Formula; System; Functional; Remark; E_B(W 4f7/2) (E_F = 0, calibrated to one experimental line) [eV]; W 4f7/2 chemical shift referenced to the substrate's own W 4f7/2 line [eV]
bare W(110) slab; "surface W atom (bonded to 10 W, and to S of the adsorbate; 0.1 Å above the adsorbate-free surface's top heavy atom; one of 2 alike) beside the adsorbed product of the step EtSH → SEt* + H* (EtSH dissociates at a bond to H), coverage 0.88 × 10¹⁴ cm⁻²"; PBEsol ΔSCF on r²SCAN+rVV10 geometries; "its lab check passed, but had no case like this; the product may have lower forms"; 31.19; -0.20